First-principles data

Crystal, Space group, Functional, Plasma frequency ω_p [eV], Root mean square (RMS) electron velocity on the Fermi surface [×10⁵ m/s], Electrical resistivity times electron MFP [×10⁻¹⁶ Ω m²], Minimum plasma frequency [eV], max. plasma freq. [eV], Resistivity–mean free path product along the best axis [×10⁻¹⁶ Ω m²]
I5 Ra5 Si1, C2/m, r2SCAN+rVV10, 1.84, 4.16, 61.8, 1.59, 2.08, 50.2
Ca1 La2 Pd3, P4/mmm, r²SCAN, 4.69, 6.07, 14.4, 4.55, 4.76, 14.0
Na3Ce3TiS8, R-3m, r²SCAN, 0.34, 0.58, 358, 0.09, 0.42, 251
Be1 P1 Zr2, P2_1/m, r²SCAN, 3.73, 4.24, 16.1, 2.69, 4.91, 9.76
Ag3 Sn1 Sr2, Pmc2_1, r²SCAN, 2.72, 3.42, 25.8, 2.03, 3.22, 19.5
CmZr2F12, C2/m, r²SCAN, 0.31, 0.38, 205, 0.16, 0.38, 144
Cu1 Pd12 Sn3, P4/mmm, r²SCAN, 2.85, 2.47, 17.8, 2.56, 2.99, 16.7
Pd3 Sb4 Sr2 Zr1, P-4m2, r²SCAN, 3.01, 4.04, 30.2, 0.92, 3.63, 21.8